Calculated properties

Q: What does r2SCAN+rVV10 give for a rearranged model of F-containing a-HfO$_{2}$ with HF adsorbed at an areal density of 6.7 nm⁻² (1.20 nm² slab cell) (remark: a rebuilt layer, which a real surface needn't reach; from a provisional projection; one patch of a glass that a learned potential made)?
A: The pre-modification mean ICOHP of the back bonds to Hf that survive, at surface O that becomes bonded to 1 added H is -4.92 eV and the back-bond strength as mean ICOHP after modification, intact O–Hf bonds of surface O bonded to 1 added H is -4.71 eV.

Q: What does LAK on r2SCAN geometries give for an O atom (bonded to 2 Ga and 1 Zn; 3.00 Å from the defect) at interstitial H (charge +1; as a hydroxyl; nearest metals Ga at 2.4 Å, In at 2.6 Å, Zn at 2.8 Å, Ga at 3.2 Å and Zn at 3.3 Å) in amorphous InGaZnO$_{4}$ with a low mass density of 4.75 g cm⁻³ (remark: such values missed their lab check; a learned potential made the glass; the sign means little, as η is near 1)?
A: The ¹⁷O quadrupole coupling constant (C_Q) is -4.58 MHz.

Q: What does HSE06 at r2SCAN's lattice give for O$_{\mathrm{i}}$–Ge$_{\mathrm{Si}}$ in α-quartz silica [P3$_{2}$21, no. 154] (q = -1, point group C1)?
A: The d(O–Si) at the defect is 1.785 angstrom.

Q: What does optB88-vdW//rev-vdW-DF2 give for the reaction CH3CHCH2* → CH2CHCH2* + H* on Ir(211) precovered with 3.7 O per nm² (1.09 nm² cell) (remark: the same calculation in rev-vdW-DF2 missed its lab check on clean surfaces' barriers; the barrier may be too high, as the path starts above the reactants' lowest state)?
A: The E$_{TS}$ − E$_{IS}$, with the adsorbed reactant as initial state is 0.60 eV, the reverse barrier height, E$_{b}$,rev, from products at infinite separation on the surface is 0.85 eV and the coverage-induced shift of the transition-state energy from its clean-surface value, both relative to the gas phase is 0.98 eV.